DFT results

Compound; Space group; Functional; Plasma frequency [eV]; Rms Fermi velocity [×10⁵ m/s]; Resistivity times mean free path [×10⁻¹⁶ Ω m²]; Lowest plasma frequency [eV]; Highest plasma frequency [eV]; Resistivity times mean free path along best axis [×10⁻¹⁶ Ω m²]
Ir₃Zn₂Ga; Cmmm; r²SCAN; 7.03; 9.69; 9.83; 6.96; 7.17; 9.40